Calculated properties

With r2SCAN+rVV10, we obtain for the reaction O-H* + O-Y(MeCp)2* → (O)2Y(MeCp)* + MeCpH (later ligand exchange; following O-H* + Y(MeCp)3 → O-Y(MeCp)2* + MeCpH; the grafted Y is bonded to one O and one OH of the surface) on amorphous SiO2 with 4.1 × 10¹⁴ OH groups/cm² (1.45 nm² surface cell) (remark: this method missed its lab check on barriers; one patch of a glass that a learned potential made) a forward barrier relative to the initial state of the path of 0.72 eV and an Ea,rev (from adsorbed products) of 0.67 eV.